DFT results

Se6 Ti2 V1 (R-3) by r2SCAN+D3(BJ)-ATM → formation energy -1.14 eV per atom